DFT results

- amorphous In-Zn mixed oxide with a molar In-to-Zn ratio of 1:3, O atom (bonded to 1 In and 3 Zn; 3.61 Å from the defect) (the higher in shift of 2 such) at an O vacancy holding two H (charge +2; as one H on metal and a hydroxyl; the missing O was bonded to 1 In and 3 Zn; nearest metals Zn at 2.0 Å, Zn at 2.3 Å, Zn at 2.4 Å, In at 2.4 Å and Zn at 3.2 Å): DFT-r2SCAN (remark: not checked against measurements; a learned potential made the glass; without the cell's charged background, about 0.2 eV higher per unit of positive charge; with the core hole its sign may differ) initial-state contribution to the O 1s binding energy shift from the average over O atoms in the defect-free film 0.29 eV, defect-induced initial-state shift in the O 1s binding energy of the same atom 0.14 eV
- clean W(110) surface, surface W atom (bonded to 10 W, and to 2 C and Ru of the adsorbate; 0.1 Å below the adsorbate-free surface's top heavy atom) beside intact adsorbed tricarbonyl(2,3-dimethylbutadiene)ruthenium, coverage 0.88 per nm²: r²SCAN ΔSCF on r²SCAN+rVV10 geometries (remark: its lab check passed, but had no case like this; at best metastable, as a reacted form is lower) W 4f7/2 binding energy (referenced to the Fermi level, calibrated to one measured line) 30.91 eV, ΔEB(W 4f7/2) relative to the substrate line -0.48 eV, ΔBE_initial(W 4f7/2) vs. substrate peak -0.40 eV, W 4f7/2 core-level shift from the substrate line (final-state part only) -0.08 eV
- amorphous In-Ga-Zn-O (In:Ga:Zn = 5:1:3), Ga atom (bonded to 4 O at 1.81 to 1.85 Å), defect-free, quenched sample 1: LAK on r²SCAN geometries (remark: such values missed their lab check; a learned potential made the glass) NQCC C_Q for Ga-71 -12.9 MHz
- the gas-phase dissociation Ti(vinyl)Cl3⁻ → Ti(vinyl)Cl2 + Cl⁻: ωB97M-V//ωB97X-D3(BJ) (remark: not checked against measurements; unsure, as CCSD(T) disagrees) energy change on dissociation at 0 K 2.83 eV
- gaseous Hf(NMe2)3(OEt), name: tris(dimethylamido)(ethoxo)hafnium: r²SCAN-D4//ωB97X-D3(BJ) (remark: not checked against measurements) IE_v 6.98 eV, adiabatic ionization potential 6.62 eV
- α-quartz SiO2 (P3221, no. 154), Al_Si-V_O associate, charge +1, atom: O with 1 Si at 1.61 Å and 1 Al at 1.68 Å, 1.7 Å from the defect: DFT-r2SCAN ground-state q_Bader(O) -1.60 e, Bader charge difference Δq of O (defective minus pristine crystal) 0.02 e
- amorphous Al2SiO5, reaction Al-O + H2O → Al-OH + H-O of one molecule with one Al-O bond, at one 1.92 Å bond picked for a low transition state, with the attacked Al bonded to 5 O, and the leaving O to 3 Al at angles of 124° and 127° to the bond: r²SCAN on r²SCAN+rVV10 geometries (remark: barely checked against measurements; a learned potential made the glass; probably about 0.2 eV too low, to judge by coupled cluster on molecules; the search is unsure in glasses with a metal; a higher saddle may lie on the way) transition state energy ETS (referenced to the free gas and pristine glass) -0.99 eV, ETS − E(lowest state of the molecule beside the bond) 0.53 eV
- dissociation of adsorbed C2H4 into CH2CH* and H* on Si-terminated NbSi2(10-12): rev-vdW-DF2 (remark: not checked against measurements) reaction energy relative to isolated adsorbed species, without coadsorbate interactions -0.17 eV
- 3C-SiC, Co_Si center: DD-RSH-CAM (remark: a charge may not be stable; this method missed its lab check on levels) free-to-bound emission linewidth at 300 K (electron capture in charge state +1) 0.38 eV
- oxygen interstitial (O_i) in amorphous In-Zn oxide with In:Zn = 2:1, charge -1, with O bonded to Zn at 2.00 Å, In at 2.17 Å, In at 2.46 Å: DFT-r2SCAN (remark: a learned potential made the glass) Bader charge of that O -0.89 e
- SiMe3(OMe) adsorbed on hydroxylated monoclinic HfO2(-111), with 2.3 terminal OH and 2.3 bridging OH per nm², coverage 0.76 per nm², intact: r²SCAN+rVV10 (remark: at best metastable, as a reacted form is lower in r2SCAN+rVV10) deformation energy of the substrate 0.23 eV, adsorbate deformation energy 0.27 eV, interaction energy (E_int) of the distorted fragments, adsorbate and surface -1.87 eV, ΔEc,nl on adsorption (nonlocal dispersion term) -0.53 eV
- RhF5* on Rh(111): rev-vdW-DF2 (remark: this method missed its lab check on binding energies) harmonic Gibbs free energy of adsorption at 10 Pa and 200 °C -3.28 eV, harmonic Gibbs free energy of adsorption at 10 Pa and 300 °C -2.99 eV, harmonic Gibbs free energy of adsorption at 10 Pa and 400 °C -2.71 eV
- amorphous Al2O3 with 7.2 OH per nm², reaction PH3 → PH2* + H* (with the H going to the surface's O), 1.11 nm² cell: optB88-vdW//r²SCAN+rVV10 (remark: r2SCAN+rVV10 missed its lab check on barriers; includes a surface proton's move; one patch of a glass that a learned potential made; other bonds change too; the slab has a lower form) ETS − EIS, with the adsorbed state as initial state (IS) 1.40 eV
- γ-TiH (P42/mmc, no. 131), r2SCAN structure: HSE06 + Boltzmann transport with a constant mean free path (remark: the same calculation in r2SCAN missed its lab check; the lattice has imaginary phonons at 295 K in one or more functionals; so anisotropic that a polycrystal's value can lie far from the mean) Hall carrier density at 295 K from the absolute value of the average Hall coefficient 2.24 ×10²² cm⁻³, Hall mobility per nm of mean free path at 295 K 1.48 cm² V⁻¹ s⁻¹
- Ti(NH)F3* dissociation to TiNF3* + H* on the TiN(100) surface exposing both N and Ti: optB88-vdW//rev-vdW-DF2 (remark: this method puts whole depositions too far uphill) reaction energy relative to isolated adsorbed species, without coadsorbate interactions 0.83 eV
- gas-phase dissociation Al(nBu)Cl2 → AlCl2 + nBu: r²SCAN-D4//ωB97X-D3(BJ) (remark: not checked against measurements) dissociation energy at 0 K 3.13 eV